Simulation summary

Compound; System; Functional; Remark; Result
(0001) surface of titanium carrying 0.8 Br per nm² on the terrace; etch step *Ti + *Br → TiBr(g) (the Ti is an adatom, and takes Br from the terrace), 1.19 nm² cell; r2SCAN+rVV10; "r2SCAN+rVV10's magnetism here may be an artefact; the open-shell product is less sure"; ZPE correction to the reaction energy toward the non-interacting products -0.03 eV
(001)-oriented silicon with an otherwise bare 2×1 surface and rebonded SB step edges; reaction Br* + H* → HBr(g) (recombinative desorption) at the two atoms of the upper terrace's last dimer (Si-Br and Ge-H), 4.73 nm² cell; r2SCAN+rVV10; "a structure isn't fully relaxed; other bonds change too; the steps were kept buckled, though a level form with spins is lower in some methods"; difference in zero-point energy between the separated products and the reactant state (products minus reactant) -0.08 eV
hydroxylated α-Al2O3(0001), with 15.3 bridging OH per nm²; reaction O-H* + TiCp(NMe2)3 → O-Ti(C5H5)(NMe2)2* + HNMe2 (first ligand exchange), 1.37 nm² cell; r2SCAN+rVV10; other bonds change too; zero-point contribution to the reaction energy, with reactants and products each at infinite separation -0.02 eV
amorphous Si2N2O with 1.7 NH2, 3.4 OH and 3.4 NH per nm²; etch step (*N)(*O)2SiF + H2O(g) → (*N)(*O)SiF(OH) + *OH (H2O breaking the Si-O back bond), at the Si that starts bonded to F at 1.59, O at 1.62, O at 1.62 and N at 1.70 Å, whose 1.62 Å bond breaks, 1.18 nm² cell; r2SCAN+rVV10; "its edge-sharing tetrahedra may be unusually reactive; one patch of a glass that a learned potential made; one site of one small amorphous model; the surface is metastable, as it has a lower form"; ΔZPE of reaction, from isolated reactants to product 0.10 eV
amorphous SiO2 with 1.4 free OH per nm²; "etch step (*O)2SiF2 + HF(g) + NH3(g) → (*O)SiF3 + *OH + NH3(g) (HF breaking the Si-O back bond, with NH3 as the proton's relay; once the site has reacted with 1 HF), at the Si that starts bonded to F at 1.58, F at 1.58, O at 1.59 and O at 1.61 Å, whose 1.59 Å bond breaks, 1.45 nm² cell"; r2SCAN+rVV10; "one patch of a glass that a learned potential made; one site of one small amorphous model; other bonds change too; the product has a lower form; the surface is metastable, as it has a lower form"; ZPE contribution to the overall reaction energy (reactants and products both separated) 0.08 eV
β-Si3N4(0001) with 6.0 NH2 and 6.0 NH per nm²; "etch step (*N)2Si(OH)2 + HF(g) → (*N)SiF(OH)2 + *NH (HF breaking the Si-N back bond; once the site has reacted with 1 H2O; the site also has a dative bond to *NH2), 1.50 nm² cell"; r2SCAN+rVV10; "includes the relief of any strain from the step before; other bonds change too"; ΔZPE of reaction, from isolated reactants to product 0.05 eV
bare anatase TiO2(001); "etch step (*Cl)2(*O)TiCl2 → the surface without it + TiCl4(g) (TiCl4 leaving; once the site has reacted with 4 HCl), 1.28 nm² cell"; r2SCAN+rVV10; "other bonds change too; the surface is metastable, as it has a lower form"; ZPE correction to the reaction energy toward the non-interacting products -0.02 eV
amorphous LaAlO3; reaction La-O + CH3OH → La-OCH3 + H-O of one molecule with one La-O bond, at one 2.45 Å bond picked for a low transition state, with the attacked La bonded to 7 O, and the leaving O to 1 Al and 2 La at angles of 96° and 122° to the bond; r2SCAN+rVV10; "a learned potential made the glass; other bonds change too; the molecule falls apart with no barrier; the attacked bond doesn't fully break; includes a lasting rearrangement of the glass"; ΔZPE of reaction (vs. free molecule + bare glass) 0.07 eV
adsorbate-free Pt(111); reaction Ta(NMe2)5 → Ta(NMe2)4* + NMe2* (dissociative adsorption), 1.07 nm² cell; r2SCAN+rVV10; its electronic state is in doubt; ΔZPE of reaction (separated reactants → product) -0.05 eV
amorphous phase of Hf2Si2O5N2; reaction Si-O + HBr → Si-Br + H-O of one molecule with one Si-O bond, at one 1.59 Å bond picked as typical, with the attacked Si bonded to 4 O, and the leaving O to 1 Si and 1 Hf at an angle of 129° to the bond; r2SCAN+rVV10; "a learned potential made the glass; other bonds change too; the molecule splits at another bond first; the attacked bond doesn't fully break"; ΔZPE of reaction (vs. free molecule + bare glass) 0.17 eV
clean w-ZnO(10-10); "etch step *ZnBr + *O + HBr(g) → *ZnBr-Br + *O-H, where Br is shared with Zn (HBr splitting its H-Br bond; once the site has reacted with 1 HBr), 1.34 nm² cell"; r2SCAN+rVV10; -; ΔZPE of reaction, from isolated reactants to product 0.15 eV
ML MoS2 with 1/16 of its upper-layer S sites vacant; etch step XeF2(g) → F (held as an anion, near the surface but with no covalent bond to it) + F (on 3 Mo) + Xe (near the surface, with no covalent bond to it) (XeF2 breaking its Xe-F bond), 1.40 nm² cell; r2SCAN+rVV10; -; ΔZPE of reaction, from isolated reactants to product -0.01 eV
OH/H-terminated Si(100)-(2×1) (one of each per dimer, all OH on the same side of the dimer row); "reaction O-H* + O-Ta(NMe2)4* → (O)2Ta(NMe2)3* + HNMe2 (later ligand exchange; following O-H* + Ta(NMe2)5 → O-Ta(NMe2)4* + HNMe2; the grafted Ta is bonded to one O of the surface), 1.18 nm² cell"; r2SCAN+rVV10; may be largely strain; ZPE change from reactants to separated products -0.02 eV
GaN(10-10) facet whose top Ga atoms each carry one OH and whose top N atoms each carry one H; etch step *Ga + *NH + HF(g) + H2O(g) → *Ga-F + *NH-H + H2O(g) (HF splitting its H-F bond over Ga and NH, with H2O as the proton's relay), 0.99 nm² cell; r2SCAN+rVV10; other bonds change too; ZPE contribution to the overall reaction energy (reactants and products both separated) 0.11 eV
(110) RuAl with 1.0 F nm⁻² on its terrace; etch step *RuF3 + *F → RuF4(g) (the Ru is an adatom, and takes F from the terrace), 1.00 nm² cell; r2SCAN+rVV10; "its electronic state is in doubt; r2SCAN+rVV10's magnetism here may be an artefact; the open-shell product is less sure"; ZPE correction to the reaction energy toward the non-interacting products -0.04 eV
Ge(100)-2×1 with the dangling bond of every dimer atom saturated by one Br; "etch step (*Ge)2GeBr2 + H2O(g) → (*Ge)GeBr2(OH) + *GeH (H2O breaking the Ge-Ge back bond; once the site has reacted with 1 Br2), 1.28 nm² cell"; r2SCAN+rVV10; "includes the strain of a crowded layer; one ligand starts as a bridge to another atom; other bonds change too"; ΔZPE of reaction, from isolated reactants to product 0.00 eV